Within hybrid DFT (HSE06), TiNi4Ge3 (Im-3m, #229) is found to have a calculated band gap of 0.00 eV.